Simulation summary

formula & symmetry & theory & elastic shear modulus [GPa] & modulus of elasticity in tension [GPa] \\
\hline
Y$_{3}$NiSn$_{3}$ & Imm2 & r2SCAN+rVV10 & 33 & 87 \\
Sc2TiN3 & I4/mmm & r2SCAN & 184 & 437 \\
Ce(AsO4)F & Pnma & r2SCAN+rVV10 & 40 & 105 \\
Y$_{5}$In$_{2}$O$_{2}$ & Imma & r2SCAN & 35 & 91 \\
CuZnW$_{2}$O$_{8}$ & P1 & r2SCAN+U & 53 & 140 \\
Dy$_{5}$Mg$_{2}$ & I4/mmm & PBEsol & 21 & 53 \\
MgCuAs & F-43m & r2SCAN & 43 & 111 \\
V$_{2}$Se$_{3}$ & C2/m & r2SCAN+rVV10 & 25 & 62 \\